Within r²SCAN, orthorhombic AlAu6Cu2 (space group Fmmm, No. 69) is found to have an interband ε2 (0.5 eV) of 89, an interband ε2 (0.75 eV) of 39, an interband ε2 (1 eV) of 21, an interband ε2 (1.25 eV) of 12, an interband ε2 (1.5 eV) of 8.0 and an interband ε2 (2 eV) of 4.7.
Rh3In4 (space group R-3m) was studied in r²SCAN, where its interband ε2 (0.5 eV) equals 45, its interband ε2 (0.75 eV) equals 26, its interband ε2 (1 eV) equals 15, its interband ε2 (1.25 eV) equals 26, its interband ε2 (1.5 eV) equals 24 and its interband ε2 (2 eV) equals 14.